DFT results

[r2SCAN+rVV10] monoclinic GeSeS (P2_1/c): net magnetic moment μ = 0.0 μB/atom